Calculated properties

formula	symmetry	case	method	remark	net magnetic moment μ [μB per atom]	measured
VNb$_3$O$_8$	Cmmm	ε_[001] = +1.2%, uniaxial	r²SCAN	-	0.33	-
NiPtFeMn	P4mm	-	GGA-PBE	doubtful	0.00	-
Fe$_4$EuKAs$_4$	P4/mmm	-	PBE+U	-	0.70	-
MnAg$_7$As$_4$	P$\bar{4}$2m	-	GGA-PBEsol	-	0.25	-
VSn2PtS8	-	sheet, +1.6% biaxial strain in its plane	LDA	-	0.08	-
La2CoNbS6	P4/mmm	-	GGA-PBEsol	doubtful	0.06	-
Mn2AgAl	P4/mmm	spins alternating (100) planes	GGA-PBEsol	-	0.00	-
Mn$_2$SnO$_4$ (manganese orthostannate)	Imma	-	PBE+U	-	0.00	Mn2SnO4 (inverse spinel, Fd-3m): saturation moment per atom = 0.0529 μB (low temperature, canted spins)
Ni$_7$Y$_3$C$_2$	P6$_3$/mmc	-	GGA-PBE	-	0.00	-
MnCd$_4$O$_5$	C2/m	-	r²SCAN	-	0.50	-
ScLaTiAlO6	R3	-	r²SCAN	-	0.10	-
Mn3Ge	Pm-3n	-1% uniaxial strain along [001]	GGA-PBEsol	-	0.55	unstrained Mn3Ge (D0_22, I4/mmm): saturation moment per atom = 0.23 μB (298 K, composition Mn3.4Ge)
MoV$_2$WO$_{10}$	P$\bar{4}$	-	mBJ	-	0.14	-
TiTa2CN2	P-6m2	on the lattice of TiW2CN2	LDA	-	0.00	-
SnTi$_2$MnO$_6$	R3	(0001)-plane biaxial strain: +2%, cell clamped out of plane	GGA-PBEsol	-	0.50	-
Co$_3$Ag	Pm$\bar{3}$m	-	GGA-PBE	-	1.31	-
RuBiO3	Pm-3m	-	GGA-PBEsol	-	0.17	-
Co7Ni	Pmm2	-	LDA	-	1.46	-
AgCr$_3$N	P$\bar{4}$m2	-	r²SCAN	-	0.00	-
FeSr$_3$N$_3$	P6$_3$/m	lattice parameters set to Ba$_3$FeN$_3$ values	GGA-PBE	-	0.00	-
GeFe2O4	Fd-3m	spins alternating (001) planes	r²SCAN+rVV10	-	0.00	-
VFe$_2$Co$_3$O$_8$	R$\bar{3}$m	-	PBE+U	-	0.00	-
CrInO$_3$	R3c	(10$\bar{1}$0)-plane biaxial strain: +2%, cell clamped out of plane	vdW-DF2	-	0.60	-
NbVO$_4$	Cmmm	-	GGA-PBE	-	0.32	-